DFT results

According to r2SCAN meta-GGA, Hf on Si's site in β-Si3N4 in P63/m (in its lowest form at each charge) (remark: not checked against measurements) has an acceptor ionization energy (0/-) of 4.08 eV, a pressure coefficient of the energy separation from the VBM up to the (0/-1) level of 10 meV/GPa and a ∂(E<sub>CBM</sub> − ε(0/-1))/∂P of 5 meV/GPa.

According to r2SCAN meta-GGA, F on O's site next to a vacancy of Si in alpha-quartz SiO2 in P3221 (in its lowest form at each charge) (remark: not checked against measurements) has an acceptor ionization energy (0/-) of 2.75 eV.

According to HISS, Mo replacing Hf in monoclinic HfO<sub>2</sub> in P2<sub>1</sub>/c (spin magnetic moments of 1 and 2 μB in charge states +1 and 0, respectively) (remark: this method missed its lab check) has a trap level E<sub>t</sub> − E<sub>v</sub> (+/0) of 2.87 eV and a donor ionization energy (+/0) of 3.70 eV.

At the r2SCAN+rVV10 + spin-orbit coupling level, free-standing 1T-HfS<sub>2</sub> monolayer with an C interstitial inside the layer (remark: the same atoms are lower as another defect; one charge is never the lowest in HSE06 (negative U); such values missed their lab check) shows a trap level E<sub>t</sub> − E<sub>v</sub> (2+/+) of 0.41 eV, a trap depth E<sub>c</sub> − E<sub>t</sub> (2+/+) of 1.16 eV, a (+2/+1) charge transition level relative to the vacuum level of -6.23 eV, a trap level E<sub>t</sub> − E<sub>v</sub> (+/0) of 0.38 eV, a donor ionization energy (+/0) of 1.18 eV and a (+1/0) charge transition level relative to the vacuum level of -6.26 eV.

At the dielectric-dependent range-separated hybrid r2SCAN level, h-BN (monolayer, free-standing), defect: F_N (remark: such values missed their lab check) shows a trap level E<sub>t</sub> − E<sub>v</sub> (2+/+) of 1.18 eV, a (+2/+1) charge transition level relative to the vacuum level of -6.67 eV, a trap level E<sub>t</sub> − E<sub>v</sub> (+/0) of 1.31 eV, a (+1/0) charge transition level relative to the vacuum level of -6.54 eV, an acceptor ionization energy (0/-) of 6.73 eV and a (0/-1) charge transition level relative to the vacuum level of -1.11 eV.

At the r2SCAN with HSE06 band edges + a polaron self-interaction correction level, the Al interstitial in rhombohedral BaO<sub>3</sub>Ti in R3m (remark: a lower state may be missing; the host's gap is unsure) shows a trap level E<sub>t</sub> − E<sub>v</sub> (3+/2+) of 3.39 eV and a trap depth E<sub>c</sub> − E<sub>t</sub> (3+/2+) of 0.56 eV.

At the HSE06 hybrid DFT level, Ga replacing Te in α-O<sub>2</sub>Te in P4<sub>1</sub>2<sub>1</sub>2 (remark: a lower state may be missing; the carriers may be the host's own; a charge may not be stable; the host's gap may be too narrow) shows a trap level E<sub>t</sub> − E<sub>v</sub> (-/3-) of 3.68 eV and a trap depth E<sub>c</sub> − E<sub>t</sub> (-/3-) of 0.52 eV.

According to DD-RSH-CAM, Fe replacing Ge in GeSi<sub>3</sub> in P-4m2 (chemically ordered alloy) (remark: less sure for a partly filled d or f shell; this method missed its lab check) has an acceptor ionization energy (0/-) of 0.61 eV and a trap depth E<sub>c</sub> − E<sub>t</sub> (0/-) of 0.29 eV.

At the HSE06 + a hydrogenic model with r2SCAN's band mass level, Sn replacing B in cubic BP (remark: this method missed its lab check) shows a trap level E<sub>t</sub> − E<sub>v</sub> (+/0) of 1.91 eV and a donor ionization energy (+/0) of 0.06 eV.

At the DD-RSH-CAM level, Bi replacing As in AlAs (remark: not converged with the cell's size; spin-orbit coupling matters here, and is left out) shows a trap level E<sub>t</sub> − E<sub>v</sub> (+/0) of 0.19 eV and a donor ionization energy (+/0) of 2.04 eV.

At the r2SCAN meta-GGA level, an additional copper atom in the amorphous HfAl<sub>2</sub>O<sub>5</sub> matrix (most stable site in each amorphous cell, cell-averaged) (remark: not checked against measurements; a learned potential made the glass; a charge between them is left out, as it didn't stay on the guest) shows a trap level E<sub>t</sub> − E<sub>v</sub> (+/-) of 3.58 eV.

According to r2SCAN with HSE06 band edges, Pb replacing Si in sinoite (N<sub>2</sub>OSi<sub>2</sub>) (remark: spin-orbit coupling matters here, and is left out; a charge may not be stable; an unsure finite-size correction; the carriers may be the host's own; the host's gap may be too narrow) has a trap level E<sub>t</sub> − E<sub>v</sub> (2-/4-) of 6.47 eV and a trap depth E<sub>c</sub> − E<sub>t</sub> (2-/4-) of 0.15 eV.

At the G0W0@r2SCAN + r2SCAN relaxation energies level, the Cl interstitial in ferroelectric LiO<sub>3</sub>Ta in R3c (remark: a lower state may be missing; an unsure finite-size correction; the host's gap is unsure; the guest may have taken a host atom's site; not converged with the cell's size; not checked against measurements) shows a trap level E<sub>t</sub> − E<sub>v</sub> (5+/3+) of 0.83 eV.

At the HSE06 hybrid DFT level, a substitutional Co atom in Ge (lowest-energy structure taken separately for each charge) shows a trap level E<sub>t</sub> − E<sub>v</sub> (-/2-) of 0.28 eV, a pressure coefficient of the energy separation from the VBM up to the (-1/-2) level of 15 meV/GPa and a ∂(E<sub>CBM</sub> − ε(-1/-2))/∂P of 36 meV/GPa. Experimentally, Ge (Fd-3m) has a defect level above the valence band of 0.43 eV (for Co, double acceptor, second ionization).

According to r2SCAN meta-GGA, Y on Si's site in zinc-blende SiGe in F-43m (an ordered alloy, in its lowest form at each charge) (remark: not checked against measurements) has a trap level E<sub>t</sub> − E<sub>v</sub> (+/0) of 0.05 eV, a pressure coefficient of the energy separation from the VBM up to the (+1/0) level of 21 meV/GPa and a ∂(E<sub>CBM</sub> − ε(+1/0))/∂P of -39 meV/GPa.

At the r2SCAN with HSE06 band edges level, the Cr interstitial in monoclinic O<sub>2</sub>Zr (remark: a lower state may be missing; less sure for a partly filled d or f shell; the host's gap may be too narrow) shows a trap level E<sub>t</sub> − E<sub>v</sub> (2+/+) of 3.54 eV and a trap depth E<sub>c</sub> − E<sub>t</sub> (2+/+) of 1.67 eV.